Computed values

Compound  System  Functional  Remark  Quadrupole coupling C_Q of ¹⁷O [MHz]  Field-gradient asymmetry η
InGaZnO₄ (amorphous, quench rate = 270 K/ps)  O atom (bonded to 3 Zn; to 4 Zn without the defect; 2.85 Å from the defect) at interstitial H (charge +1; as a hydroxyl; nearest metals Zn at 2.4 Å, Zn at 2.5 Å, Zn at 2.6 Å, Ga at 2.6 Å and In at 2.6 Å)  r2SCAN  such values missed their lab check; a learned potential made the glass  5.54  0.72